Nd₃NiAlS₇ (P6₃, hexagonal)
functional: r2SCAN
net moment without 4f moments: 0.00 μB per formula unit

HoFe₂B₂ (I4/mmm, tetragonal)
functional: r2SCAN
net moment without 4f moments: 3.12 μB per formula unit
magnetisation without 4f moments: 0.63 T
spin polarisation at Fermi level percent without 4f moments: 24

K₃HoOs₂O₉ (P-3m1, trigonal)
functional: r2SCAN
net moment without 4f moments: 0.00 μB per formula unit

CsCl-type NdCd
functional: r2SCAN
net moment without 4f moments: 0.51 μB per formula unit
magnetisation without 4f moments: 0.11 T
spin polarisation at Fermi level percent without 4f moments: 35

neodymium iron garnet (Nd₃Fe₅O₁₂)
functional: r2SCAN+U
net moment without 4f moments: 5 μB per formula unit
magnetisation without 4f moments: 0.23 T

TmRuF₇ (P2₁/m, monoclinic)
functional: r2SCAN
net moment without 4f moments: 0.00 μB per formula unit

TbCr₄Al₈ (I4/mmm, tetragonal)
functional: r2SCAN
net moment without 4f moments: 0.00 μB per formula unit

SmMoO₄ (C2/c, monoclinic)
functional: r2SCAN+U
net moment without 4f moments: 0.00 μB per formula unit

SmTiGe (I4/mmm, tetragonal)
functional: r2SCAN
net moment without 4f moments: 1.96 μB per formula unit
magnetisation without 4f moments: 0.34 T
spin polarisation at Fermi level percent without 4f moments: 31

TmMnO3 (P63cm)
functional: r2SCAN+U
net moment without 4f moments: 1.33 μB per formula unit
magnetisation without 4f moments: 0.26 T

Ba₂TbReO₆ (Fm-3m, cubic)
functional: r2SCAN
net moment without 4f moments: 0.00 μB per formula unit

Sr2HoCu2GaO7 (Ima2)
functional: r2SCAN
net moment without 4f moments: 0.00 μB per formula unit